First-principles data

Task: estimate the r2SCAN result for the (0001) surface of Ba2InRuO6 (P-3m1) (ending in half a plane of In over 3 O).
Answer: outer atoms move out from slab middle (In) -0.03 Å